## PbCdCa (space group P-62m)
DFT (r2SCAN) results
nearest neighbours (Cd–Pb): 2.97 Å
nearest neighbours (Ca–Pb): 3.32 Å

## LaCeS2F2 (space group P4mm)
DFT (r2SCAN) results
nearest neighbours (Ce–F): 2.57 Å
nearest neighbours (La–F): 2.57 Å
nearest neighbours (Ce–S): 2.91 Å
nearest neighbours (La–S): 2.95 Å

## Ti2SrSb2O (space group P4/mmm)
DFT (r2SCAN) results
nearest neighbours (Ti–O): 2.04 Å
nearest neighbours (Ti–Sb): 2.88 Å
nearest neighbours (Sr–Sb): 3.49 Å

## RhCaKH6 (space group F-43m)
DFT (r2SCAN) results
nearest neighbours (Rh–H): 1.66 Å
nearest neighbours (Ca–H): 2.66 Å
nearest neighbours (K–H): 2.66 Å

## La4AgSe2S (space group P2/m)
r2SCAN+rVV10 results
nearest neighbours (La–S): 2.98 Å
nearest neighbours (La–Se): 3.00 Å
nearest neighbours (Ag–La): 3.06 Å

## Ti4Ga5Al (space group P4/m)
DFT (r2SCAN) results
nearest neighbours (Ga–Ga): 2.66 Å
nearest neighbours (Ti–Al): 2.66 Å

## Rb2K3IrO6 (space group C2/m)
DFT (r2SCAN) results
nearest neighbours (Ir–O): 1.90 Å
nearest neighbours (K–O): 2.59 Å
nearest neighbours (Rb–O): 2.78 Å

## ZnRu4Ti3 (space group R-3m)
DFT (r2SCAN) results
nearest neighbours (Ti–Ru): 2.54 Å
nearest neighbours (Ru–Zn): 2.63 Å

## InAu3Ag4 (space group Immm)
DFT (r2SCAN) results
nearest neighbours (Ag–Ag): 2.86 Å
nearest neighbours (Ag–Au): 2.91 Å
nearest neighbours (Au–In): 2.93 Å

## BaPd3Rh4O12 (space group Im-3)
DFT (r2SCAN) results
nearest neighbours (Pd–O): 1.99 Å
nearest neighbours (Rh–O): 2.03 Å
nearest neighbours (Ba–O): 2.74 Å

## Co6PaSi4 (space group P-6m2)
DFT (r2SCAN) results
nearest neighbours (Co–Si): 2.26 Å
nearest neighbours (Pa–Si): 2.92 Å

## V3Co3Ga2 (space group R3m)
DFT (r2SCAN) results
nearest neighbours (Co–Ga): 2.43 Å
nearest neighbours (V–Co): 2.44 Å
nearest neighbours (V–V): 2.53 Å

## Cr3AuO8 (space group C2/m)
r2SCAN+U results
nearest neighbours (Cr–O): 1.63 Å
nearest neighbours (Au–O): 1.97 Å

## Ti4CuSe8 (space group F-43m)
DFT (r2SCAN) results
nearest neighbours (Cu–Se): 2.35 Å
nearest neighbours (Ti–Se): 2.54 Å

## Np2PaK3O9 (space group P-3m1)
DFT (r2SCAN) results
nearest neighbours (Np–O): 2.14 Å
nearest neighbours (Pa–O): 2.17 Å
nearest neighbours (K–O): 3.02 Å

## Na2BF5 (space group I4_1/amd)
DFT (r2SCAN) results
nearest neighbours (B–F): 1.40 Å
nearest neighbours (Na–F): 2.15 Å

## AlZnCu6 (space group P-6m2)
DFT (r2SCAN) results
nearest neighbours (Cu–Cu): 2.54 Å
nearest neighbours (Cu–Al): 2.57 Å
nearest neighbours (Cu–Zn): 2.57 Å

## IrFe8Nb3 (space group P3m1)
DFT (r2SCAN) results
nearest neighbours (Fe–Fe): 2.38 Å
nearest neighbours (Nb–Fe): 2.72 Å
nearest neighbours (Fe–Ir): 2.74 Å

## MgCaSb2 (space group Pnma)
r2SCAN+rVV10 results
nearest neighbours (Mg–Sb): 2.87 Å
nearest neighbours (Sb–Sb): 2.92 Å
nearest neighbours (Ca–Sb): 3.26 Å

## InCu14Mn (space group Amm2)
DFT (r2SCAN) results
nearest neighbours (Cu–Cu): 2.48 Å
nearest neighbours (Cu–In): 2.57 Å
nearest neighbours (Mn–Cu): 2.58 Å

## FeGeOSe (space group Pca2_1)
DFT (r2SCAN) results
nearest neighbours (Ge–O): 1.89 Å
nearest neighbours (Fe–O): 1.94 Å
nearest neighbours (Fe–Se): 2.49 Å

## C4H10HgS2 (space group C2/c)
r2SCAN+rVV10 results
nearest neighbours (C–H): 1.09 Å
nearest neighbours (C–S): 1.83 Å
nearest neighbours (Hg–S): 2.37 Å

## FeV3Nb2 (space group R-3m)
DFT (r2SCAN) results
nearest neighbours (V–Fe): 2.48 Å
nearest neighbours (Nb–V): 2.88 Å

## Dy2GeI2 (space group P-3m1)
r2SCAN+rVV10 results
nearest neighbours (Dy–Ge): 2.88 Å
nearest neighbours (Dy–I): 3.14 Å